Formula	Space group	Functional	Remark	ΔE_mix vs. I4/m Ga2Se5 and I4/m Ga2S5 [meV/atom]
tetragonal Ga2SeS4	I4/m	rev-vdW-DF2	doubtful: it includes the strain energy of another functional's geometry	-72.62